Computed values

At the PBE level, BaSrTiRuO6 (space group P4mm) (remark: doubtful: the cell and its end members may not have kept one structure) shows a mixing enthalpy with respect to P4/mmm Sr2TiRuO6 and P4/mmm Ba2TiRuO6 of 0.138 meV per atom.